Computed values

Crystal	Space group	Functional	Remark	Result	experimental value
wolframite-type manganese molybdate	P2/c	r2SCAN+U, with HSE06's ε∞	-	static k value 16.8	MnMoO4 (C2/m): static permittivity = 8.5 (ceramic, microwave frequency)
AlTi4N3	P63/mmc	LAK	the same as without the splitting, since it is a metal in LAK	maximum phonon frequency at Γ with the non-analytical term correction 602 1/cm	-